a (100)-oriented orthorhombic Pb$_{4}$SnSe$_{2}$Te$_{3}$ surface (space group Imm2, no. 44) (d$_{slab}$ = 8.9 Å) was studied in r²SCAN, where its ionization energy equals 4.77 eV.
An Ag-for-Cu substitution (Ag$_{\mathrm{Cu}}$) in orthorhombic CuSiO$_{3}$ (space group Pmma, no. 51) (1 in every 8 substituted) was studied in r2SCAN+rVV10 (remark: not the ground state), where its unit-cell parameter b equals 2.851 Å, its lattice constant c equals 4.623 Å, its average distance from the dopant site to its 4 nearest neighbors equals 2.070 Å and its atomic volume change ΔΩ/Ω$_{0}$ equals 1.772 %.
Within r²SCAN, a (100)-oriented tetragonal Ta-Ir-Ni-Zn compound TaIrNiZn surface (space group I$\bar{4}$m2, no. 119) (d$_{slab}$ = 7.8 Å) is found to have a surface energy γ of 2.56 J m-2.
Within r²SCAN, a (110)-oriented cubic Sc-Au-Ag-Ga compound ScAuAgGa surface (space group F$\bar{4}$3m, no. 216) (d$_{slab}$ = 9.2 Å) is found to have a surface energy γ of 1.04 J m-2.
a (110)-oriented tetragonal Ir-Co-Al compound Ir$_{5}$CoAl$_{4}$ surface (space group P4/mmm, no. 123) (d$_{slab}$ = 4.2 Å) was studied in PET-OMat-S (machine-learned potential), where its surface energy γ equals 2.03 J m-2.
Within PBEsol, cubic Li-Ti-Fe-Pt compound LiTiFePt (space group F$\bar{4}$3m, no. 216) is found to have a near-Fermi-level density of states (DOS, window half-width ≈ 0.2 eV) of 1.049 states/eV per atom, an avg. Fermi velocity v$_{F}$ of 2.443 10⁵ m/s, a spin polarisation of the electronic states near the Fermi level of -59.91 %, a G$_{H}$ of 54.08 GPa, a modulus of elasticity (Hill average) of 144.3 GPa and a C$_{11}$ of 197.4 GPa.
Within optB86b-vdW, a film, in (110) orientation, of Nb-Mn-Co-Ga compound NbMnCoGa (~10 Å thick, outermost Co replaced by Rh) is found to have a net spin moment of 0.21 μB per atom.
A Sc-for-Hf substitution (Sc$_{\mathrm{Hf}}$) (site 1 of 2) in rhombohedral hafnium zirconium carbide (Hf$_{4}$Zr$_{2}$C$_{5}$) (space group R$\bar{3}$m, no. 166) (1 in every 12 substituted) was studied in r2SCAN+SOC (remark: doubtful: it includes the strain energy of another functional's geometry), where its substitution energy E$_{sub}$ equals -0.28 eV.
The (100) face of tetragonal calcium palladium hydride (Ca$_{2}$PdH$_{4}$) (space group I4/mmm, no. 139) (d$_{slab}$ = 7.0 Å) was studied in PET-OMAD-S (machine-learned potential), where its surface energy γ equals 0.90 J m-2.
Within r²SCAN, triclinic yttrium bismuth scandium oxide (YBi$_{5}$Sc$_{2}$O$_{12}$) (space group P1, no. 1) is found to have a formation energy per atom of -2.23 eV atom⁻¹.
Y2CoAuC (space group Cmmm) was studied in r²SCAN, where its D$_{calc}$ equals 8.206 g/cc, its average nearest-neighbor distance equals 2.338 Å and its average bond length from Au to its 8 closest atoms equals 3.083 Å.
A two-dimensional crystal of orthorhombic GeAs$_{2}$ (space group Pbam, no. 55) (1 layer thick) was studied in r2SCAN+D3(BJ)-ATM, where its effective mass of electrons equals 0.22 m_0.
a (100)-oriented monoclinic ordered GeS$_{0.5}$Te$_{0.5}$ surface (space group P2$_{1}$/m, no. 11) (d$_{slab}$ = 17.3 Å) was studied in r²SCAN, where its ionization energy equals 4.65 eV.
The (001) face of orthorhombic niobium molybdenum silicide (NbMoSi) (space group Pnma, no. 62) (d$_{slab}$ = 16.1 Å) was studied in vdW-DF-cx, where its near-Fermi-level density of states (DOS, window half-width ≈ 0.2 eV) equals 0.814 states/eV per atom.
Within HISS+SOC, a (11$\bar{2}$0)-oriented rhombohedral Mg$_{2}$Pb$_{3}$S$_{3}$Se$_{2}$ surface (space group R3m, no. 160) (d$_{slab}$ = 4.0 Å) is found to have a computed E$_{g}$ (direct) of 3.038 eV.
Within HSEsol, the (100) surface of AcHO2 (space group P21/m) (13.0 Å film) is found to have a computed bandgap of 4.22 eV.
tetragonal copper tin oxide (CuSn$_{3}$O$_{4}$) (space group I4mm, no. 107) was studied in HSE06+D3(BJ), where its net spin moment equals 0.12 μB per atom.
Within r2SCAN+rVV10, the neutral Rh vacancy (V$_{\mathrm{Rh}}$) in rhombohedral Sr-Rh-Cu compound Sr$_{3}$Rh$_{2}$Cu (space group R$\bar{3}$c, no. 167) (supercell size: 24 atoms) is found to have a near-Fermi-level density of states (DOS, window half-width ≈ 0.4 eV) of 0.523 states/eV per atom.
Within PBEsol, the (100) surface of Cr2MnZnF8 (space group C2/m) (3.4 Å film) (remark: not the ground state) is found to have a WF of 4.68 eV.
Sr6GeN2 (space group C2/m) was studied in PET-OMat-S (machine-learned potential), where its formation energy per atom equals -0.49 eV atom⁻¹.
Within PBEsol, a N-for-O substitution (N$_{\mathrm{O}}$) (site 2 of 2) in a sheet of MoO$_{2}$Cl$_{2}$ (12.5% N doping) is found to have an ionization energy of 7.55 eV.
As substituting for P (site 1 of 2) in La5P4S (space group C2/m) (1 in 12) was studied in SG4, where its near-Fermi-level density of states (DOS, window half-width ≈ 0.4 eV) equals 0.241 states/eV per atom.
Within r2SCAN+D3(BJ), monoclinic scandium hafnium telluride (ScHf$_{3}$Te$_{8}$) (space group C2/m, no. 12) is found to have an a-axis lattice constant of 13.78 Å, a unit-cell parameter b of 7.955 Å and a lattice constant c of 8.270 Å.
The (0001) face of hexagonal neptunium chloride (NpCl$_{3}$) (space group P6$_{3}$/m, no. 176) (d$_{slab}$ = 4.2 Å) was studied in r²SCAN, where its electron affinity χ equals 3.56 eV.